First-principles data

[PBEsol] H6Rb3Tc in Fm-3m: bulk modulus = 23 GPa
[PBEsol] PuAl2 in P6/mmm (remark: not the ground state): density = 8.670 g/cm³, mean distance to the nearest neighbour = 2.804 Å, lattice constant a = 4.692 Å, lattice constant c = 2.994 Å, mean distance from the Al site to its 3 nearest neighbours = 2.709 Å; vs experiment: PuAl2 (Cu2Mg type, Fd-3m): density 8.06 g/cm³ (X-ray)
[PBEsol] Sr2GeO2S2 in C2/m: volume = 18 Å³ per atom
[r2SCAN+rVV10] Ga2Mn2S5 in P63/mmc (remark: not the ground state): magnetic moment = 1.1 μB per atom